Compound	Case	Theory	Remark	log10 of the Co(0001)/SiO2 uptake rate ratio at 150 °C	log10 of the Co(0001)/SiO2 uptake rate ratio at 250 °C	log10 of the Co(0001)/SiO2 uptake rate ratio at 350 °C
bare Co(0001) versus amorphous SiO2 with 4.1 OH per nm²	initial uptake of bis(cyclopentadienyl)cobalt with no inhibitor, precursor at 10 Pa	transition-state theory on optB88-vdW//r2SCAN+rVV10 (no better than guessing on published processes)	r2SCAN+rVV10 missed its lab check on sticking probabilities; first steps on ideal surfaces, not a film's selectivity; one patch of a glass that a learned potential made; the slab has a lower form; this approach missed its lab check on selectivity; uptake on Co(0001) may be too high	7.1	5.6	4.6